Simulation summary

LaMnOTe2 in C2/m, No. 12, 300 K by DFT-r2SCAN (remark: metallic, and in good metals electrons carry most of the heat; the lattice part leaves out scattering by electrons, so may be too high) -> lattice thermal conductivity within one 100 nm grain (a) 1.3 W/(m K), lattice thermal conductivity within one 100 nm grain (b) 2.8 W/(m K), lattice thermal conductivity within one 100 nm grain (c) 0.95 W/(m K)
rubidium ditungstate (Rb2W2O7) in P2_1/c, No. 14 by DFT-r2SCAN (remark: has imaginary modes) -> most imaginary phonon frequency -17 cm-1, highest phonon frequency 985 cm-1, highest longitudinal phonon frequency at gamma 921 cm-1
GeO12Pb2Se4 in P2_1/c, No. 14, 600 K by DFT-r2SCAN -> lattice thermal conductivity 0.98 W/(m K), isotopically pure lattice thermal conductivity 0.98 W/(m K), lattice thermal conductivity in 100 nm grains 0.90 W/(m K), lattice thermal diffusivity 0.38 mm²/s, isochoric heat capacity 2.60 MJ/(m³ K), heat capacity weighted anharmonic linewidth percent of frequency 5.7
CsO6Te2 in R-3m, No. 166 by DFT-r2SCAN -> mean longitudinal polar phonon 49 meV
CrF6Zr in I4/mmm, No. 139 by r²SCAN+U and HSE06 (remark: has imaginary modes) -> highest polar longitudinal frequency 660 cm-1
chalcopyrite silver aluminium diselenide, 300 K by DFT-r2SCAN -> lattice thermal conductivity 0.85 W/(m K), isotopically pure lattice thermal conductivity 0.85 W/(m K), lattice thermal conductivity in 100 nm grains 0.67 W/(m K), lattice thermal diffusivity 0.54 mm²/s, isochoric heat capacity 1.56 MJ/(m³ K), heat capacity weighted anharmonic linewidth percent of frequency 4.4
CaNi2O6Te in R3, No. 146, 600 K by r²SCAN+U -> median free path (heat carriers) 26 nm, median speed (heat carriers) 3.4 km/s, median lifetime (heat carriers) 5.4 ps
Cd3BeS4 in I-42m, electrons by HSE06 with spin–orbit coupling -> Seebeck coefficient at 600 K (doping 1e+18 per cm³) -386 μV/K, Seebeck coefficient at 600 K (doping 1e+19 per cm³) -198 μV/K, Seebeck coefficient at 600 K (doping 1e+20 per cm³) -64 μV/K